Crystal & Case & Method & Remark & Result \\
\hline
thermal ALD of NiSi2 on Si-terminated NiSi2(111) from Ni(Me-amd)2, then Si2Cl6, then H2 & doses: 10 Pa for 2 s then 100 Pa for 10 s then 100 Pa for 10 s, with 5 s purges, Me-amd: N,N'-dimethylacetamidinate & a mean-field microkinetic model on r2SCAN+rVV10//rev-vdW-DF2 (worse than guessing on published processes) & this model missed its lab check; growth from the precursor alone may be false; the precursor already loosens a ligand as it lands; the model has no sink for the precursor's carbon, so any that stays limits growth; saturation is unsure, as dense layers rebuild the surface; no growth of NiSi2, with solid Si3N4 favoured; that may be false, as this functional puts deposition too far uphill & net Ni loading per cycle at T = 200 °C 0.010 atoms/nm²; net Si loading per cycle at T = 200 °C 0.00 atoms/nm² \\
thermal ALD of NiSi on Ni/Si-terminated NiSi(010) (axes b < a < c) from Ni(acac)2, then SiH3N(CH3)2 & doses: 10 Pa for 2 s then 100 Pa for 10 s, with 5 s purges, acac: acetylacetonate & a mean-field microkinetic model on optB88-vdW//rev-vdW-DF2 (worse than guessing on published processes) & this model missed its lab check; the precursor already loosens a ligand as it lands; the model has no sink for the precursor's carbon, so any that stays limits growth; saturation is unsure, as dense layers rebuild the surface; no growth of NiSi, with solid SiO2 favoured; that may be false, as this functional puts deposition too far uphill & net Ni loading per cycle at T = 100 °C 0.00 atoms/nm²; net Si loading per cycle at T = 100 °C 0.00 atoms/nm²; net Ni loading per cycle at T = 300 °C 0.00 atoms/nm²; net Si loading per cycle at T = 300 °C 0.00 atoms/nm²; net Ni loading per cycle at T = 400 °C 0.00 atoms/nm²; net Si loading per cycle at T = 400 °C 0.00 atoms/nm² \\
thermal Ni(iPr-dad)2/NH3 ALD process for Ni on Ni(111) & doses: 10 Pa for 2 s then 100 Pa for 10 s, with 5 s purges, iPr-dad: 1,4-diisopropyl-1,4-diazabutadiene & a mean-field microkinetic model on optB88-vdW//rev-vdW-DF2 (worse than guessing on published processes) & this model missed its lab check; the model has no sink for the precursor's carbon, so any that stays limits growth; saturation is unsure, as dense layers rebuild the surface; self-limited growth, with solid C favoured; the cycles swing, perhaps falsely, and their mean is taken & net Ni loading per cycle at T = 300 °C 0.57 atoms/nm² \\